Within r2SCAN+U, orthorhombic W2O5 (Cmmm) is found to have a W 5d projected DOS at the Fermi level (states/eV per W atom) of 0.27 and an O 2p projected DOS at the Fermi level (states/eV per O atom) of 0.051.
monoclinic PtVSe4 (Cm) was studied in r2SCAN+rVV10, where its minimum vanadium–selenium bond distance d_min equals 2.37 Å and its minimum platinum–selenium bond distance d_min equals 2.49 Å.